DFT results

bare Ru(0001), C atom (bonded to 3 H and O) of intact adsorbed MeOH, coverage 0.99 per nm² / r2SCAN+rVV10 / d_C-H: 1.09 Å / d_C-O: 1.44 Å / vertical distance above the highest heavy atom of the adsorbate-free surface: 3.1 Å
atomic H adsorbed on fluorinated anatase TiO2(001), with 4.7 terminal F per nm², coverage 0.78 per nm² / rev-vdW-DF2//r2SCAN+rVV10 (remark: not checked against measurements; a self-trapped state could be lower; the gap nearly closes, so it's sensitive to the cell and method; distant slab atoms move, so it may depend on the cell's size; the real surface's reconstruction is left out) / Ead (negative values indicate attraction to the surface): -2.09 eV / binding energy relative to ½ H₂ (negative = more stable than ½ H₂): 0.34 eV
Al₃Sc in Pm3̄m, cubic, He trapped at a vacancy of Sc, He next to 12 Al / r²SCAN / He Bader charge: -0.09 e / helium atomic volume V from Bader partitioning: 6.4 Å3
wurtzite BaO, stress-free, space group P63/mmc / HSE06 on r2SCAN+rVV10 geometries (remark: not checked against measurements; the wurtzite cell's phonons weren't tested) / computed E_gap: 3.51 eV